With r²SCAN+rVV10, we obtain for bismuth ferrite (11-20) covered by scandium arsenide (100) (remark: this method failed a lab check: work of separation) a work of separation of 1.52 J/m². Calculations on titanium carbide (100) covered by cobalt monoboride (001) with r²SCAN+rVV10 yield a work of separation of 3.57 J/m², a shortest distance across of 1.77 Å and a contact potential of 0.368 eV. Calculations on P-3m1 TiSe2(0001) on Cmcm ZrSi2(010) with r²SCAN+rVV10 yield a work of separation of 1.91 J/m², a shortest distance across of 2.65 Å and a contact potential of 2.15 eV. Calculations on SrCaSi (100) covered by MgMoN₂ (0001) with r²SCAN+rVV10 yield a work of separation of 2.09 J/m², a shortest distance across of 2.30 Å and an interface dipole of 1.24 eV. With r²SCAN+rVV10, we obtain for Fm-3m TaN(100) on Pm-3m ScRh3(100) a work of separation of 3.96 J/m², a shortest distance across of 2.31 Å and a contact potential of -1.87 eV. With r²SCAN+rVV10, we obtain for tetragonal hafnium oxide (101) covered by strontium oxide (100), coincidence cell 4 a work of separation of 0.938 J/m², a shortest distance across of 1.93 Å and an interface dipole of -1.43 eV. With r²SCAN+rVV10, we obtain for F-43m GaAs(110) on I-42d ZnSiAs2(110) a work of separation of 1.73 J/m², a shortest distance across of 2.38 Å and an interface dipole of -0.0738 eV. With r²SCAN+rVV10, we obtain for indium arsenide (110) covered by molybdenum trioxide (100), coincidence cell 2 a work of separation of 0.468 J/m², a shortest distance across of 1.84 Å and an interface dipole of 2.06 eV. With r²SCAN+rVV10, we obtain for R3m GeTe(11-20) on P63/mmc WSe2(0001) a work of separation of 0.286 J/m², a shortest distance across of 3.58 Å and an interface dipole of 0.0223 eV. Calculations on gallium arsenide (100) covered by holmium monosulfide (100), coincidence cell 2 with r²SCAN+rVV10 (remark: this method failed a lab check: work of separation) yield a work of separation of 1.34 J/m². Calculations on I4/mmm MoSi2(001) on R-3m Ba3V2O8(01-12) with r²SCAN+rVV10 (remark: this method failed a lab check: work of separation) yield a work of separation of 1.04 J/m². With r²SCAN+rVV10, we obtain for gallium (010)/lithium phosphate (110) (lithiophosphate type) (remark: this method failed a lab check: a work of adhesion's change between two substrates) a work of separation of 0.320 J/m², a work of adhesion (at most twice the metal's surface energy) of 0.316 J/m² and a contact angle of 140 degrees.